DFT results

ordered Cd₀.₅Mg₀.₂₅Zn₀.₂₅SnO₃ (R3, #146) was studied in DFT (PBE), where its ρ_calc equals 6.439 g/cm^3, its avg. NN distance r_NN equals 2.094 Å, its lattice parameter a equals 5.466 Å, its cell length c equals 29.34 Å, its mean interatomic distance between zinc and its 3 nearest neighbouring atoms equals 2.088 Å and its mean interatomic distance between magnesium and its 3 nearest neighbouring atoms equals 2.101 Å.